1. germanium (Fd-3m), substitutional As on the Ge site at the (111) extrinsic stacking fault, charge 0, with its carrier, as in a heavily doped crystal: r²SCAN (VASP) ΔV<sub>rel</sub> at a site remote from the fault plane 7.4 Å3
2. regular homopolar Ge-Ge bond near the GeO<sub>2</sub>/Ge(001) interface, 1.1 Å into the Ge from interface 1, total charge 0, reaction: among the atoms of Ge-Ge + NH3, a step that breaks Ge-Ge, Ge-Ge, Ge-N and N-H and forms Ge-H, Ge-N and Ge-H: DFT (r2SCAN) (remark: one path at one site in one model; not checked against measurements) energy change of the reaction (products minus reactants) 2.60 eV
3. (101) facet of SiO<sub>2</sub> (α-cristobalite) terminated by NH<sub>2</sub> at an areal density of 4.9 nm⁻², band of the C-H stretch of CH2 bonded to C and N (mixed with the antisymmetric C-H stretch of CH3 bonded to C; the higher in wavenumber of 2 such; one mode per cell) at the reacting site after the step N-H* + Hf(NEtMe)4 → N-Hf(NEtMe)3* + HNEtMe, 1.6 nm² cell: rev-vdW-DF2 (remark: one of several forms of this termination; the product may have lower forms) average interatomic distance in the bonds that stretch 1.102 Å
4. amorphous Si<sub>3</sub>N<sub>4</sub> surface with 4.3 NH<sub>2</sub> nm⁻² and 4.3 NH nm⁻², bis(ethylbenzene)molybdenum adsorbed on a full inhibitor layer of acetic acid (bound by AcOH + NH2* → C2H3O2* + NH3; 4.3 per nm²), less one molecule per cell,, 1.16 nm² cell: rev-vdW-DF2//r²SCAN+rVV10 (remark: not checked against measurements; one patch of a glass that a learned potential made; the slab has a lower form) adsorption energy for molecular (undissociated) adsorption, negative if favourable -0.90 eV
5. single layer of NbOI<sub>2</sub>-type NbOCl<sub>2</sub>, at +1% biaxial strain, uniform polarization reversal at fixed lattice, s is the path length over all atoms: r²SCAN+rVV10 (remark: not checked against measurements) polar displacement of the metals along the metal-oxygen chain axis at s = 0.04 Å 0.14 Å, polar displacement of the metals along the metal-oxygen chain axis at s = 0.11 Å 0.11 Å, polar displacement of the metals along the metal-oxygen chain axis at s = 0.17 Å 0.07 Å, polar displacement of the metals along the metal-oxygen chain axis at s = 0.25 Å 0.02 Å, polar displacement of the metals along the metal-oxygen chain axis at s = 0.33 Å 0.00 Å
6. a polycrystalline fcc Ir interconnect line with a 0.5 nm nonconducting liner, trench twice as deep as wide, 295 K, diffuse walls, grains as long as the conductor is wide: r²SCAN + a Boltzmann-Landauer line model (remark: not checked against measurements; some of the line model's inputs missed their lab checks; the comparison may favor copper; the functionals differ widely on the bulk resistivity) ratio of its resistance to that of a Cu line with a 2 nm liner at 10 nm trench width 0.754, ratio of its resistance to that of a Cu line with a 2 nm liner at 20 nm trench width 1.32, ratio of its resistance to that of a Cu line with a 2 nm liner at 50 nm trench width 1.94
7. the first transition state in the aqueous cleavage of the Si-Ge bond of Si(OSiH3)(GeH3)2-GeH3 (a cluster model of SiGe under its native oxide) by HF, 3 further explicit waters, etchant at 1 mol/L, associative path; at this point: Si-F forms and 2 H transfers: ωB97M-V/SMD//B3LYP-D4 Wiberg bond order between the central Si and the leaving Ge 0.94, partial charge on the central Si from IAO population analysis 0.66 e, charge of the departing Ge atom in the intrinsic atomic orbital basis 0.21 e, Wiberg bond index of the forming Si–F bond 0.28
8. Al(C<sub>2</sub>H<sub>5</sub>)<sub>3</sub>* + TiBr<sub>4</sub>* ⟶ Al(C<sub>2</sub>H<sub>5</sub>)<sub>3</sub>Br* + TiBr<sub>3</sub>* step at the Al-terminated γ-TiAl (110) slab: RPBE//rev-vdW-DF2 (remark: the saddle is only one stage's, and another may be higher; DFT didn't follow the whole path) E<sub>a</sub> relative to separately adsorbed reactants 0.38 eV
9. the reaction CH2C* + O* → CHC* + OH* on Ni(111): r²SCAN+rVV10//rev-vdW-DF2 (remark: not checked against measurements) Δ<sub>r</sub>E for separately adsorbed species -0.07 eV
10. oxygen vacancy near the a-SiO<sub>2</sub>/a-InGaZnO<sub>4</sub> interface, 0.1 Å into the amorphous SiO2 from interface 2, total charge +1, reaction: H in the O vacancy → the vacancy + H on a nearby anion: hybrid DFT (HSE06) (remark: one path at one site in one model; may include a change elsewhere in the stack; not checked against measurements) E<sub>a</sub>,fwd 1.81 eV, reverse barrier 1.34 eV, energy change of the reaction (products minus reactants) 0.48 eV
11. clean Ru(0001), tricarbonyl(trimethylenemethane)ruthenium adsorbed on a full inhibitor layer of CF3COOH (bound by CF3COOH → C2O2F3* + ½ H2; 6.3 per nm²), less one molecule per cell,, 1.57 nm² cell, gas at 10 Pa: transition-state theory on optB88-vdW//r²SCAN+rVV10 (remark: not checked against measurements; with estimated vibrations) log10(equilibrium coverage) of the molecularly adsorbed species at 250 °C, as a fraction of sites and with reactions neglected -10.3
12. the gas-phase reaction GaCl2(NHMe) → GaCl2 + NHMe: PBE0-D3(BJ) d(Ga-N) to the leaving ligand in the reactant 1.781 Å, Wiberg-Mayer bond order to the leaving group (total) 1.02, relaxed bond force constant k<sub>relaxed</sub> for the bond that dissociates 423 N/m, net Bader charge on the leaving group in the reactant -0.47 e, bond snapping energy (electronic, unrelaxed fragments) 338 kJ mol⁻¹
13. imidazole adsorbed on amorphous Al2O3 with 7.2 OH per nm², coverage 0.90 per nm², intact: RPBE-D3//r²SCAN+rVV10 (remark: not checked against measurements; one small patch, and a learned potential made the glass; the surface is metastable, as it has a lower form) ΔE<sub>ads</sub> (negative means binding) -1.43 eV
14. V_O in amorphous In-Ga-Zn-O (In:Ga:Zn = 1:4:1 at. ratio), 174-atom sample no. 4, Fermi level at the conduction band minimum, against ½O2: HSE06 (relaxed in HSE06) (remark: a learned potential made the glass; not checked against measurements) E<sub>f</sub> + E<sub>m</sub> (lowest formation energy, long-range migration barrier), q = +2 4.03 eV
15. Pt(111) with one Pt atom 2.3 Å below the surface replaced by N, N relaxes off the site: rev-vdW-DF2 (remark: metastable, as the impurity lies over 1 eV lower away from the site) N z-coordinate relative to the top atoms of the clean slab (positive towards vacuum) -1.70 Å, off-center displacement of N 1.40 Å, minimum N–Pt interatomic distance 1.92 Å, Bader net atomic charge Q(N) -0.49 e, maximum atomic displacement d<sub>max</sub> in the host 0.28 Å
16. niobium (Im-3m), in tension along [110], other stresses relaxed: DFT (r2SCAN) transverse strain ε<sub>⊥</sub> orthogonal to [001] and the load under an applied tensile strain of 1% -0.9 %, transverse strain ε<sub>⊥</sub> orthogonal to [001] and the load under an applied tensile strain of 1.75% -1.6 %, transverse strain ε<sub>⊥</sub> orthogonal to [001] and the load under an applied tensile strain of 2.5% -2.4 %
17. (10-10)-oriented 180° domain wall in Al<sub>0.704</sub>Sc<sub>0.296</sub>N with the wurtzite structure, the zigzag inversion boundary IDB*, one random arrangement of 216 sites: r²SCAN on r²SCAN+rVV10 geometries (remark: not checked against measurements) domain-wall energy 162 mJ/m², mean DW migration barrier, planar wall, per step 375 mJ/m²
18. reaction WCl<sub>5</sub>(g) + 13/2 SiHCl<sub>3</sub>(g) → WSi<sub>2</sub>(s) + 9/2 SiCl<sub>4</sub>(g) + 13/2 HCl(g): r²SCAN+rVV10//rev-vdW-DF2 (remark: this method missed its lab check, putting depositions too far uphill) electronic energy of reaction 0.94 eV, Gibbs reaction energy at 200 °C, all gases at 1 bar each -0.78 eV, Gibbs reaction energy at 300 °C, all gases at 1 bar each -1.11 eV, Gibbs reaction energy at 400 °C, all gases at 1 bar each -1.44 eV
19. SiMe3Cl adsorbed on hydroxylated wurtzite ZnO(10-10), with 3.0 terminal OH, 3.0 bridging OH and 3.0 H2O per nm², coverage 0.75 per nm², reacted: split into SiC3H10O (with OH from the surface, unbound) and Cl (on Zn), 1 Si-Cl bond opened: RPBE-D3//r²SCAN+rVV10 (remark: not checked against measurements; other products may be lower) E<sub>ads</sub> for reactive adsorption from the gas phase (negative if exothermic) -1.15 eV
20. isolated neutral Hf–Ta diatomic system, lowest electronic state found, spin-unrestricted: scalar-relativistic r²SCAN N<sub>α</sub> − N<sub>β</sub> at R = 1.5 Å 1, N<sub>α</sub> − N<sub>β</sub> at R = 1.6 Å 1, N<sub>α</sub> − N<sub>β</sub> at R = 2 Å 3, N<sub>α</sub> − N<sub>β</sub> at R = 2.2 Å 3
21. low-density amorphous structure of InGaZnO<sub>4</sub> at 5.53 grams per cubic centimetre, O atom (bonded to 3 In; 3.74 Å from the defect) at interstitial H (charge -1; as a hydroxyl; nearest metals Zn at 2.3 Å, In at 2.5 Å, In at 2.6 Å, In at 3.0 Å and Ga at 3.5 Å): LAK on r²SCAN geometries (remark: such values missed their lab check; a learned potential made the glass; metals trap two of the electrons, and in HSE06 such forms are almost never as stable as charge +1; includes a lasting rearrangement of the glass) ¹⁷O NMR quadrupolar coupling parameter C_Q 4.22 MHz
22. 3C-SiC:Te (F-43m, 1.56% of C sites, [Te] = 7.6×10²⁰ cm⁻³), periodic array of neutral dopants, at the undoped r2SCAN lattice, no spin-orbit coupling: DFT (r2SCAN) (remark: the same calculation in HSE06 missed its lab check) optical effective mass m*<sub>opt</sub> from rigidly filling the undoped host's conduction band with as many electrons 0.372 m0, unscreened intraband plasma energy ħω_p of the dopant-free host with the Fermi level rigidly shifted to the same electron density 2.37 eV
23. h-boron nitride (P6<sub>3</sub>/mmc), Gd substituting for B (Gd<sub>B</sub>): hybrid DFT (HSE06) zero-phonon line for electron capture in charge state +1 4.85 eV, E<sub>rel</sub> (e⁻ capture at q = +1) 0.74 eV, avg. phonon energy (e⁻ capture at q = +1) 107 meV, classical activation energy for non-radiative electron capture by a centre of charge +1 5.73 eV, luminescence band maximum for radiative capture of an electron by the defect with charge +1 4.12 eV, emission FWHM at 300 K for electron capture in charge state +1 0.67 eV
24. O interstitial in amorphous In-Zn-O (In:Zn = 1:3), at a site where it rests at charge 0 as a peroxide ion, with O bonded to Zn at 2.06 Å, Zn at 2.06 Å, In at 2.40 Å, and O bonded to Zn at 1.96 Å, Zn at 2.16 Å, Zn at 2.24 Å, Fermi level at the conduction band minimum, against ½O2: DFT (r2SCAN) (remark: a learned potential made the glass; not checked against measurements, and a related check on crystals missed; one site in one model) defect formation energy, q = 0 0.61 eV
25. gaseous Rh(allyl)3, name: tris(allyl)rhodium: ωB97X-D3(BJ) minimum center–ligand bond length r(Rh–C) 2.128 Å, maximum Rh–C distance (central atom to ligand) 2.208 Å, smallest allyl-Rh-allyl angle 117 degrees, largest allyl-Rh-allyl angle 122 degrees
26. bare C54-TiSi2(001), surface Ti atom (bonded to 8 Si, and to Cl of the adsorbate; level with the adsorbate-free surface's top heavy atom; one of 2 alike) beside reacted TiCl4 (split into Cl3Ti (on Si and Ti) and Cl (on Ti)), coverage 0.64 per nm²: PBEsol ΔSCF on r²SCAN+rVV10 geometries (remark: its lab check passed, but had no case like this; the thin slab distorts; the surface is metastable, as it has a lower form; other products may be lower) binding energy offset of the titanium 2p3/2 photoemission peak from the substrate's own peak 0.66 eV
27. the reaction SiH2Cl* → SiH2* + Cl* on Si-terminated TiSi(210) (axes b < c < a): RPBE//rev-vdW-DF2 forward activation barrier from the adsorbed reactant 0.07 eV
28. Al3 N4 Y1 (Cm), In substituting for Y (In<sub>Y</sub>), an ordered alloy, with the pure elements as reservoirs: r²SCAN with HSE06 band edges (remark: not checked against measurements) defect formation energy at mid-gap 2.16 eV, stable charge state q at midgap E<sub>F</sub> 0.00 e
29. Pca2₁ Hf<sub>0.5</sub>Zr<sub>0.5</sub>O<sub>2</sub>, (111) film at +1% biaxial strain, one quasi-random Hf16Zr16O64 cell: DFT (LDA) (remark: not checked against measurements) calculated VBM–CBM gap 4.0 eV
30. supported Rh_6 cluster on a single layer of MoSe<sub>2</sub>, unreacted with the surface: rev-vdW-DF2 (remark: the same calculation in r2SCAN+rVV10 missed its lab check; the flat form isn't level) energy of the heaped or upright form less the flat-lying form -1.04 eV
31. interstitial H in amorphous In-Ga-Zn-O with an In:Ga:Zn atomic ratio of 4:2:3, mean over sites: HSE06 + transition-state theory with r²SCAN prefactors (remark: a learned potential made the glass; not checked against measurements; in r2SCAN it would probably ionise first at some sites) log10(rate/s⁻¹) at T = 100 °C, metal-bound H hopping to another metal by the lowest-barrier path, charge -1 2.8, log10(rate/s⁻¹) at T = 250 °C, metal-bound H hopping to another metal by the lowest-barrier path, charge -1 5.7, log10(rate/s⁻¹) at T = 400 °C, metal-bound H hopping to another metal by the lowest-barrier path, charge -1 7.4
32. initially bare rutile TiO2(110), after replacing 7.8 O per nm² by 2 Cl each, 1.15 nm² cell: r²SCAN+rVV10 (remark: a rebuilt layer, which a real surface needn't reach; sensitive to the slab's thickness) vacuum potential energy step change from the unmodified surface, relative to the deep-slab potential 1.34 eV